Simulation summary

r2SCAN+rVV10 shifted to the HSE06 gap run on Br₆GaKPa (P-31c, no. 163) finished: direct absorption onset at α = 1 μm⁻¹ = 4.72 eV, calculated absorption onset relative to the band gap = 1.33 eV, direct absorption onset at α = 10 μm⁻¹ = 4.83 eV, direct absorption coefficient at 589 nm = 0.00 per μm, limiting efficiency of a 0.5-micrometre-thick solar cell based on the direct absorption spectrum = 0.1 %
r²SCAN run on CoGe₂Mg₂ (C2/m, no. 12) finished: minimum Co–Ge interatomic distance = 2.30 Å, minimum Mg–Ge interatomic distance = 2.75 Å